We ran DFT-PBE on the (11-20) facet of rhombohedral AuGaSTe (space group R3m, rhombohedral) (4.3 Å film) and found that its E_surf is 0.03 J m-2. When the (010) facet of orthorhombic AuCuSn₈ (space group C222, orthorhombic) (12.2 Å film) is calculated with DFT (r2SCAN) (remark: doubtful: it includes the strain energy of another functional's geometry), the E_surf is 0.36 J m-2. We ran PET-MAD-S 1.6 (machine-learned potential) on the (110) facet of B2 nickel monoaluminide (16.4 Å film) and found that its E_surf is 1.63 J m-2. When the (110) facet of tetragonal WGeSi (space group I4mm, tetragonal) (9.3 Å film) is calculated with DFT-PBE, the E_surf is 1.92 J m-2. When the (100) facet of tetragonal In₅As₃Sb₂ (space group I-4m2, tetragonal) (8.9 Å film) is calculated with DFT (LDA) (remark: doubtful: it includes the strain energy of another functional's geometry), the E_surf is 0.56 J m-2. When the (010) surface of Ni2InSb (space group Pmn21) (12.2 Å film) is calculated with PET-OMat-S (machine-learned potential), the E_surf is 1.00 J m-2. We ran PET-OMat-S (machine-learned potential) on the (11-20) facet of rhombohedral MgZnO₂ (space group R3m, rhombohedral) (8.1 Å film) and found that its E_surf is 1.12 J m-2. We ran DFT-PBEsol on the (11-20) facet of wurtzite gallium antimonide (4.3 Å film) and found that its E_surf is 0.45 J m-2. We ran DFT-PBEsol on the (10-10) facet of wurtzite cadmium telluride (space group P6₃mc, hexagonal) (8.1 Å film) (remark: doubtful: it includes the strain energy of another functional's geometry) and found that its E_surf is 0.30 J m-2. We ran DFT (LDA) on the (100) facet of tetragonal CaNi₂As₂ (space group I4/mmm, tetragonal) (4.1 Å film) and found that its E_surf is 1.16 J m-2. When the (100) surface of Sr2MgWO6 (space group I4/m) (11.0 Å film) is calculated with DFT-PBEsol (remark: doubtful: it includes the strain energy of another functional's geometry), the E_surf is 1.39 J m-2. When the (001) facet of monoclinic Ga₂PAs (space group C2/m, monoclinic) (13.6 Å film) is calculated with PET-OMat-S (machine-learned potential), the E_surf is 0.85 J m-2.